Within r²SCAN+rVV10, neodymium-doped ZrO₂ in the polar Pca2_1 phase, Nd on 6.25% of cation sites with compensating V_O on 1.56% of O sites ((111) film, +2% biaxial strain, Zr₃₀Nd₂O₆₃ SQS cell, single domain, axis 1 = long axis, axis 3 ∥ P (fluorite reference)) (remark: not checked against measurements) is found to have a piezoelectric constant d33,f of a clamped film (along its normal) of -0.91 pm/V.

Within r²SCAN+rVV10, nitrogen-doped polar orthorhombic HfO₂ (space group Pca2_1), N on 3.12% of anion sites, compensating V_O on 1.56% of O sites (film orientation: (001), biaxial strain: -2%, cell: Hf₃₂O₆₁N₂, single domain, long axis: 1, polarization direction (fluorite reference): 3) (remark: not checked against measurements) is found to have a piezoelectric constant d33,f of a clamped film (along its normal) of -1.21 pm/V.